First-principles data

[rVV10] AgSbS16F6 [C2/c, No. 15], external pressure of 0.5 GPa (remark: without LO-TO splitting): highest Γ-point phonon frequency = 591 cm^-1
[r2SCAN] ordered GeS0.5Se0.25Te0.25 [R3m, No. 160], R3m-ordered, unlike-pair fraction 30%: calculated density = 4.977 g/cm³, mean nearest-neighbour (NN) spacing = 2.617 Å, a-axis lattice constant = 3.910 Å, cell parameter along the c axis = 84.85 Å
[LDA] ordered Sb2Se0.5S0.5 [P-3m1, No. 164] (remark: doubtful: it includes the strain energy of another functional's geometry): formation energy per atom = -0.1 eV/atom
[PET-OMat-S (machine-learned potential)] Ba2CaSb2 [P-3m1, No. 164]: minimum optical phonon frequency ω_min at the Γ point (imaginary modes negative) = 53.42 cm^-1
[AM05] ZrTaCr2C4 [R-3m]: magnetic moment = 0.3 μ_B/atom
[HSE06] LaAlTiO5 [C2/c]: shortest La–X distance (X in the first shell) = 2.303 Å, longest La–neighbour distance in the first coordination sphere = 2.607 Å
[PBEsol] FeCoAl2 [I41/amd]: polycrystalline transverse sound velocity = 4.368 km s⁻¹, Debye temperature from elastic wave velocities = 642.0 K
[rVV10] Sn2SSe3 [Pmm2]: mean atomic volume = 28 Å3/atom
[HSE06] ordered Ba1.5Ca0.5IrO4 [P-3m1, No. 164]: magnetic moment = 0.1 μ_B/atom
[vdW-DF-C09] RePd5Si [P4/mmm, No. 123]: magnetic moment = 0.4 μ_B/atom
[r2SCAN] Sr4CuAuSb2 [P4/mmm, No. 123]: B_0 = 39 GPa
[r2SCAN+rVV10] OsCl4 (osmium tetrachloride) [Cmmm, No. 65]: largest atomic spin magnetic moment = 1.417 μB